Compound; Symmetry; System; Theory; Remark; Result; observed
B19 VPt; -; uniaxial strain ∥ [001]: +3%; r2SCAN meta-GGA; without LO-TO splitting; top zone-centre optical mode 236 cm^-1; -
LiLuSTe; P3m1; -; WC; -; lowest q = 0 optical phonon frequency ν_opt (minus sign if imaginary) 85.87 cm^-1; -
In2Sc3P4N; Cm; -; GGA-PBEsol; -; average volume per atom 18.3 Å³ per atom; -
NbVC; Cmmm; -; PET-MAD-S 1.6 (machine-learned potential); -; lowest q = 0 optical phonon frequency ν_opt (minus sign if imaginary) -109.8 cm^-1; -
IrNiSb; P4/nmm; -; GGA-PBEsol; doubtful: the cell is unstable against strain in DFT; "single-crystal elastic constant C11 245.9 GPa; single-crystal elastic constant C12 175.3 GPa; single-crystal elastic constant C13 173.9 GPa; single-crystal elastic constant C33 299.0 GPa; single-crystal elastic constant C44 -27.46 GPa"; -
zinc blende boron phosphide; F-43m; uniaxial strain ∥ [110]: +2%; BLYP; -; static dielectric constant κ 8.9; unstrained BP (zincblende, F-43m): static permittivity = 11 (300 K)
lithium niobate-type magnesium titanate; -; ε_biax = +1% in the (10-10) plane; GGA-PBEsol; -; theoretical E_gap 3.45 eV; unstrained MgTiO3 (R-3): band gap = 3.7 eV (298 K)
In4Ga2As3Sb3; P3m1; uniaxial strain ∥ [1-100]: +1%; PET-OMat-S (machine-learned potential); without LO-TO splitting; top zone-centre optical mode 226 cm^-1; -